O migration by the interstitial mechanism in TiB2 in P6/mmm (at the highest saddle for diffusion within the (001) plane, O next to 2 B) was studied in r2SCAN, where its shortest O-B interatomic distance equals 1.42 Å, its separation of the oxygen atom from the closest ideal O-neighboring boron lattice site equals 1.09 Å and its site-to-site distance d for the O jump equals 1.00 Å.